| formula | case | functional | remark | thermodynamic transition level ε(+2/+1) relative to the valence band maximum of amorphous In<sub>2</sub>O<sub>3</sub> [eV] |
|---|---|---|---|---|
| Sn_In-F complex near the a-HfO<sub>2</sub>/a-In<sub>2</sub>O<sub>3</sub> interface | at a depth of 3.0 Å in amorphous In<sub>2</sub>O<sub>3</sub> from interface 1 | HISS | one site in one model; a metastable level in HSE06; the glass itself may hold the carrier; involves a charge at which the stack's own anions bond to each other; the same calculation in HSE06 missed its lab check | 1.98 |